Simulation summary

Task: estimate the r2SCAN result for SrCa3SnS5 (#1).
Answer: magnetization M 0.00 μB per atom

Q: What does PBEsol give for NaBiTe2O8 (#5)?
A: The theoretical band gap Eg is 1.85 eV.